Calculated properties

HSE06 run on Li-Cu compound LiCu₈ in C2/m finished: computed band gap = 0.0 eV